First-principles data

An O atom (in C6H20HfN3O3Zr; bonded to Hf and Zr) of the adsorbed product of the step Hf-O-H* + Zr(NMe2)4 → Hf-O-Zr(NMe2)3* + HNMe2 (earlier: HfCl4 binds at O-H and loses Cl as HCl, then H2O replaces the grafted group's Cl with OH, releasing HCl (three times)) on α-cristobalite SiO2(101) with 4.9 single silanols per nm² (coverage 0.61 per nm²) was studied in r2SCAN on r2SCAN+rVV10 geometries (remark: the product may have lower forms), where its Bader charge on O in the ground state equals -1.24 e, its q_Bader(O) with the core hole (hole charge included) equals -0.74 e and its number of electrons gained by the adsorbate on core-hole formation from Bader analysis, which overestimates the charge transfer equals 0.15.
An O atom (bonded to H and C, and to Al of the surface; donating an H bond to O) of intact adsorbed acetylacetone (enol) on clean α-Al₂O₃(0001) surface (coverage 0.73 per nm²) was studied in r2SCAN on r2SCAN+rVV10 geometries (remark: at best metastable, as a reacted form is lower), where its Bader charge on O in the ground state equals -1.29 e, its q_Bader(O) with the core hole (hole charge included) equals -0.81 e and its number of electrons gained by the adsorbate on core-hole formation from Bader analysis, which overestimates the charge transfer equals 0.17.
Within r2SCAN on r2SCAN+rVV10 geometries, an O atom (in CO; bonded to C) of reacted Cr(CO)6 (split into C5CrO5 (on Al and Ru) and CO (on Al and Ru)) on bare RuAl(110) (coverage 1.00 per nm²) (remark: other products may be lower) is found to have a Bader charge on O in the ground state of -1.11 e, a q_Bader(O) with the core hole (hole charge included) of -0.73 e and a number of electrons gained by the adsorbate on core-hole formation from Bader analysis, which overestimates the charge transfer of 0.97.
Within r2SCAN, Zr on Ga's site in β-Ga2O3 in C2/m (charge +1, on the Ga site with 6 O at 1.94 to 2.07 Å) is found to have a mean QTAIM charge q(O) of 3 atoms 2.0 Å from the centre of the defect of -1.30 e, a Q_O (Bader, single atom at r = 2.1 Å from the defect centre) of -1.34 e, a mean QTAIM charge q(O) of 2 atoms 2.2 Å from the centre of the defect of -1.33 e, a mean QTAIM charge q(Ga) of 2 atoms 3.1 Å from the centre of the defect of 2.00 e, a mean QTAIM charge q(Ga) of 2 atoms 3.2 Å from the centre of the defect of 2.00 e and a Q_O (Bader, single atom at r = 3.2 Å from the defect centre) of -1.30 e.
Within r2SCAN on r2SCAN+rVV10 geometries, a surface O atom (bonded to H and 2 Hf, and to Hf of the adsorbate; 0.3 Å above the adsorbate-free surface's top heavy atom) beside reacted Hf(NMe2)4 (turned into C8H25HfN4 (with H from the slab, on Hf and O)) on hydroxylated monoclinic HfO2(001), with 7.6 bridging OH per nm² (coverage 0.95 per nm²) (remark: other products may be lower) is found to have a Bader charge on O in the ground state of -1.34 e and a q_Bader(O) with the core hole (hole charge included) of -0.94 e.
A defect pair of an O vacancy defect and a F-on-O substitution in ordered Hf₀.₅Zr₀.₅O₂ in No. 7 (polar orthorhombic phase, Hf and Zr in alternate (001) planes, charge +1, on the O site with 2 Hf at 2.12 to 2.24 Å and 2 Zr at 2.15 to 2.26 Å and the O site with 2 Hf at 2.04 to 2.13 Å and 1 Zr at 2.17 Å) was studied in r2SCAN, where its Q_O (Bader, single atom at r = 4.0 Å from the defect centre) equals -1.34 e, its Q_O (Bader, single atom at r = 4.1 Å from the defect centre) equals -1.33 e, its Q_O (Bader, single atom at r = 4.6 Å from the defect centre) equals -1.33 e and its Q_O (Bader, single atom at r = 5.8 Å from the defect centre) equals -1.33 e.
Within r2SCAN, a defect pair of a Mg-on-Zr substitution and a C-on-O substitution in monoclinic ZrO₂ (charge +2, on the O site with 3 Zr at 2.05 to 2.16 Å) is found to have a Q_O (Bader, single atom at r = 4.0 Å from the defect centre) of -1.31 e, a Q_Zr (Bader, single atom at r = 4.1 Å from the defect centre) of 2.66 e and a Q_O (Bader, single atom at r = 4.1 Å from the defect centre) of -1.35 e.
Al on La's site in hexagonal La2O3 in P-3m1 (charge 0) was studied in r2SCAN, where its mean QTAIM charge q(O) of 4 atoms 1.8 Å from the centre of the defect equals -1.52 e, its mean QTAIM charge q(La) of 3 atoms 3.3 Å from the centre of the defect equals 2.08 e, its mean QTAIM charge q(O) of 3 atoms 3.6 Å from the centre of the defect equals -1.41 e and its mean QTAIM charge q(La) of 6 atoms 3.9 Å from the centre of the defect equals 2.10 e.
Within r2SCAN, an O interstitial in ZnO (charge 0) is found to have a Q_O (Bader, single atom at r = 0.0 Å from the defect centre) of -0.72 e, a Q_O (Bader, single atom at r = 1.5 Å from the defect centre) of -0.70 e, a mean QTAIM charge q(Zn) of 2 atoms 1.9 Å from the centre of the defect of 1.28 e, a Q_Zn (Bader, single atom at r = 2.6 Å from the defect centre) of 1.30 e, a Q_Zn (Bader, single atom at r = 2.7 Å from the defect centre) of 1.28 e and a mean QTAIM charge q(O) of 2 atoms 2.8 Å from the centre of the defect of -1.27 e.
Mg on Zn's site next to interstitial F in InGaZnO4 in P2/m (Ga and Zn ordered in rows, charge -1) was studied in r2SCAN, where its mean QTAIM charge q(O) of 3 atoms 2.0 Å from the centre of the defect equals -1.34 e, its Q_Ga (Bader, single atom at r = 2.5 Å from the defect centre) equals 1.98 e, its Q_Zn (Bader, single atom at r = 2.5 Å from the defect centre) equals 1.38 e, its Q_O (Bader, single atom at r = 2.7 Å from the defect centre) equals -1.35 e, its Q_O (Bader, single atom at r = 3.0 Å from the defect centre) equals -1.37 e and its mean QTAIM charge q(O) of 3 atoms 3.1 Å from the centre of the defect equals -1.28 e.
Within r2SCAN, an O atom (bonded to 3 Hf at 2.00 to 2.13 Å; 2.8 Å from the defect's centre; 4.2 Å into the monoclinic HfO2(010) from the electrode's outer plane) at F on O's site (2.0 Å into the monoclinic HfO2(010) from the electrode's outer plane) in a stack of monoclinic HfO₂(010) sandwiched between TiN(001) electrodes with an excess of 3.7 O atoms/nm² (remark: one small model of the interface) is found to have a Bader charge on O in the ground state of -1.32 e and a number of extra electrons on the core-ionised atom in bands within approximately 1 eV of the Fermi level of 0.00.
Within r2SCAN, a Ni-on-In substitution in bixbyite In₂O₃ (charge +1, on the In site with 6 O at 2.18 Å, atom: O with 1 Ni at 1.94 Å and 3 In at 2.21 to 2.27 Å, 1.9 Å from the defect) is found to have a ground-state Bader charge of O of -1.13 e and a Bader charge difference Δq of O (defective minus pristine crystal) of 0.16 e.
Within r2SCAN, a Zr-on-Y substitution in cubic Y₂O₃ (charge +1, on the Y site with 6 O at 2.25 to 2.33 Å) is found to have a mean QTAIM charge q(O) of 4 atoms 2.1 Å from the centre of the defect of -1.44 e, a mean QTAIM charge q(O) of 2 atoms 2.2 Å from the centre of the defect of -1.44 e, a mean QTAIM charge q(Y) of 6 atoms 3.5 Å from the centre of the defect of 2.20 e, a mean QTAIM charge q(O) of 2 atoms 4.0 Å from the centre of the defect of -1.47 e and a Q_Y (Bader, single atom at r = 4.0 Å from the defect centre) of 2.21 e.